Computed values

1. SrNiSnGe₂ [No. 107], neutral Sn vacancy defect, cell size N_atoms = 25: hybrid DFT (HSE06) density of states within about 0.4 eV of the Fermi level 0.313 states/eV per atom
2. MnPd14Cu [P4/mmm]: N12 density of states within about 0.4 eV of the Fermi level 1.427 states/eV per atom, spin polarisation near the Fermi level 3.39 %, largest spin moment on one atom 3.805 μB
3. ordered Hf₀.₅Ti₀.₅S₀.₂₅Se₁.₇₅ [No. 156]: HSE06+D3(BJ) density of states within about 0.4 eV of the Fermi level 0.060 states/eV per atom
4. VRh₃ [No. 221]: WC density of states within about 0.4 eV of the Fermi level 0.756 states/eV per atom